Computed values

ScInSnF6 (P3m1) by r2SCAN + SOC → bandgap (r2SCAN, SOC included) 3.38 eV